(2×1) reconstruction of clean Si(001), band of the antisymmetric Si-H stretch of SiH2 bonded to Si (mixed with the Si-H stretch of SiH2 bonded to Ge and Si; one mode per cell) at the reacting site after the step Si2H6(g) → Si2H5* + H* (at the two atoms of one dimer (bare Si and bare Ge)), cell area 2.4 nm² by GGA-PBEsol (remark: not checked against measurements; the product may have lower forms; rough, from few k-points) → infrared intensity (per cell, summed over both in-plane directions) 38 km/mol
α-cristobalite SiO2(101) surface with 4.9 single silanol groups per nm², band of the O-H stretch of weakly hydrogen-bonded OH bonded to Hf and Si (one mode per cell) at the reacting site after the step O-HfCl3* + N2H4 → O-HfCl2(NHNH2)* + HCl (earlier: HfCl4 binds at O-H and loses Cl as HCl), cell area 1.6 nm² by r2SCAN+rVV10 (remark: not checked against measurements; the product may have lower forms) → infrared intensity (per cell, field normal to the surface) 4.8 km/mol